Calculated properties

C6H8Cl2F3N3 (space group Cmcm) | r²SCAN+rVV10 | mean Bader charge (C) 0.54 e | mean Bader charge (H) 0.49 e | mean Bader charge (N) -1.22 e | mean Bader charge (Cl) -0.75 e | mean Bader charge (F) -0.67 e
ScV2Ru3 (space group P4/mmm) | r²SCAN | magnetic moment 0.11 μB/atom